DFT results

## amorphous In-Ga-Zn-O (In:Ga:Zn = 1:1:4), O atom (bonded to 1 In, 1 Ga and 2 Zn; 2.81 Å from the defect) at an O vacancy holding one H (charge +1; as H on metal; the missing O was bonded to 1 Ga and 2 Zn; nearest metals Ga at 1.8 Å, Zn at 2.1 Å, Zn at 2.8 Å, Zn at 3.2 Å and Zn at 3.3 Å)
LAK on r2SCAN geometries results
remark: such values missed their lab check; a learned potential made the glass
C_Q (e²qQ/h) of ¹⁷O: 2.98 MHz